## fluorinated monoclinic HfO<sub>2</sub>(-111) with a surface F density of 18.3 × 10¹⁴ cm⁻², surface Hf atom (bonded to 4 O and 4 F; 2.4 Å below the adsorbate-free surface's top heavy atom; one of 3 alike) beside intact adsorbed Sn(NMe2)4, surface coverage 0.76 nm⁻²
HSE06 ΔSCF on r²SCAN+rVV10 geometries results
remark: its lab check passed, but had no case like this; the surface is metastable, as it has a lower form; its calibration, in a metal, may not carry over; a bond of the surface opens; less sure for a transition metal in a compound
core-level Hf 4f7/2 binding energy (from the vacuum level of the adsorbate-free surface, calibrated to one measured line): 24.74 eV